Simulation summary

Calculations on TiMo4Al (C2/m) with GGA-PBEsol yield an average volume per atom of 15.3 Å3/atom.
With PET-OMat-S (machine-learned potential), we obtain for C2Fe2Sm (I4/mmm, #139) a bulk modulus of 157 GPa.
Calculations on ordered ZrVS0.5Se3.5 (P3m1, #156) with PBEsol+DMFT yield a maximum long-time d-shell magnetic moment in the paramagnetic phase of 0.726 Bohr magnetons, a maximum instantaneous local moment of a d shell of 1.911 Bohr magnetons and a quasiparticle mass renormalization of 1.709.
With PBEsol+DMFT, we obtain for MnSe4TeZn4 (I-4, #82) a maximum long-time d-shell magnetic moment in the paramagnetic phase of 4.828 Bohr magnetons and a maximum instantaneous local moment of a d shell of 4.846 Bohr magnetons.